DFT results

| Formula | Functional | Remark | Result |
|---|---|---|---|
| gas-phase reaction [Mg(NHtBu)2]2 → 2 Mg(NHtBu)2 | ωB97M-V//PBE0-D3(BJ) | not checked against measurements | dissociation enthalpy ΔH at 298 K 257.2 kJ/mol; Gibbs free energy change of the reaction at 298 K and 1 bar 189 kJ/mol; Gibbs free energy change of the reaction at 500 K and 1 bar 141 kJ/mol; Gibbs free energy change of the reaction at 700 K and 1 bar 94 kJ/mol |
| gas-phase reaction [HfI4]2 → 2 HfI4 | ωB97M-V//PBE0-D3(BJ) | not checked against measurements | dissociation enthalpy ΔH at 298 K 36.2 kJ/mol; Gibbs free energy change of the reaction at 298 K and 1 bar -12 kJ/mol; Gibbs free energy change of the reaction at 500 K and 1 bar -48 kJ/mol; Gibbs free energy change of the reaction at 700 K and 1 bar -85 kJ/mol |
| the gas-phase reaction [NbEt5]2 → 2 NbEt5 | PBE0-D3(BJ) | not checked against measurements; the dimer is a loose pair | dissociation enthalpy ΔH at 298 K 25.7 kJ/mol; reaction entropy change at 298 K, 1 bar 186 J/(mol K) |
| gas-phase reaction [ZnH(NEtMe)]2 → 2 ZnH(NEtMe) | r2SCAN-D4//PBE0-D3(BJ) | not checked against measurements | dissociation enthalpy ΔH at 298 K 139.1 kJ/mol |
| gas-phase reaction [VPh4]2 → 2 VPh4 | ωB97M(2)//PBE0-D3(BJ) | not checked against measurements; a ground state's spin is unsure; the dimer is a loose pair | dissociation enthalpy ΔH at 298 K 65.1 kJ/mol |
| gas-phase reaction [SnH2]2 → 2 SnH2 | ωB97M-V//PBE0-D3(BJ) | not checked against measurements | dissociation enthalpy ΔH at 298 K 148.2 kJ/mol; Gibbs free energy change of the reaction at 298 K and 1 bar 104 kJ/mol; Gibbs free energy change of the reaction at 500 K and 1 bar 73 kJ/mol; Gibbs free energy change of the reaction at 700 K and 1 bar 44 kJ/mol |
| gas-phase reaction [BMe2(NH2)]2 → 2 BMe2(NH2) | CCSD(T)//PBE0-D3(BJ) | not checked against measurements | dissociation enthalpy ΔH at 298 K 49.4 kJ/mol |
| the gas-phase reaction [BMe2F]2 → 2 BMe2F | ωB97M-V//PBE0-D3(BJ) | not checked against measurements; the dimer is a loose pair | dissociation enthalpy ΔH at 298 K 11.9 kJ/mol; Gibbs free energy change of the reaction at 298 K and 1 bar -26 kJ/mol; Gibbs free energy change of the reaction at 500 K and 1 bar -56 kJ/mol; Gibbs free energy change of the reaction at 700 K and 1 bar -86 kJ/mol |